Crystal & System & Functional & Remark & Result \\
\hline
a Ga dangling bond (backed by three N) with added S near the interface of SiO2 on the polar faces of GaN & 0.7 Å into the GaN from interface 1, the Ga face, (0001), of GaN against SiO2 & hybrid DFT (HSE06) & one site in one model; the site was built around H, so may be tight; a lower structure may be missing; the passivant also bonds to other atoms; not checked against measurements & passivation reaction energy (negative if exothermic) exchanging atoms with orthorhombic S8 (Fermi level at mid-gap of GaN) 0.18 eV; passivation reaction energy (negative if exothermic) from H2S, releasing H2 (Fermi level at mid-gap of GaN) 0.60 eV \\
V_O–S complex near the a-La$_{2}$O$_{3}$/a-SiO$_{2}$ interface & distance from interface 1 into the amorphous La$_{2}$O$_{3}$: 0.5 Å & hybrid DFT (HSE06) & one site in one model; not checked against measurements & ΔE$_{pass}$ vs. orthorhombic S$_{8}$ (exothermic < 0), E$_{F}$ at midgap of a-La$_{2}$O$_{3}$ -2.23 eV; ΔE for passivation by H$_{2}$S with H$_{2}$ released, negative if exothermic, E$_{F}$ at mid-gap of a-La$_{2}$O$_{3}$ -1.81 eV \\
V_O–S complex near the a-HfO$_{2}$/a-In$_{2}$O$_{3}$ interface & distance from interface 1 into the amorphous HfO$_{2}$: 5.4 Å & HISS & one site in one model; a nearby site is lower; a lower state of another sort isn't counted; a lower structure may be missing; the defect moves or rebonds away from this site; includes a wider rearrangement of the stack; an unsure charge correction; its depth differs with its charge; not checked against measurements & ΔE$_{pass}$ vs. orthorhombic S$_{8}$ (exothermic < 0), E$_{F}$ at midgap of a-In$_{2}$O$_{3}$ -5.63 eV; ΔE for passivation by H$_{2}$S with H$_{2}$ released, negative if exothermic, E$_{F}$ at mid-gap of a-In$_{2}$O$_{3}$ -5.13 eV \\